DFT results

At the hybrid DFT (HSE06) level, ordered In0.5Al0.5BN2 [P3m1] shows a photon energy at which the absorption coefficient reaches 10 μm⁻¹ of 4.391 eV, a reflectance at 589 nm of 16.44 %, a n at 589 nm of 2.361, an imaginary part of the refractive index at 589 nm of 0.070, a n at 193 nm of 2.532 and an imaginary part of the refractive index at 193 nm of 0.490.